{"compound": "In17RhSe27", "space_group": "P1", "method": "r2SCAN+rVV10", "computed Eg [eV]": 0.9}
{"compound": "Ag8F28MnSc3Zn4", "space_group": "Pm", "method": "hybrid DFT (HSE06)", "computed Eg [eV]": 3.1}